DFT results

1. Ru(cod)(CO) adsorbed on Ru(0001), cod: 1,5-cyclooctadiene: rev-vdW-DF2 shortest bond from adsorbate Ru to surface Ru 2.44 Å, shortest C-Ru distance (adsorbate C, surface Ru) 2.13 Å, shortest O-Ru distance (adsorbate O, surface Ru) 2.18 Å, largest Ru-C bond length inside the adsorbate 2.21 Å, longest intra-adsorbate C-C bond length 1.56 Å, C–O bond distance in the adsorbate 1.26 Å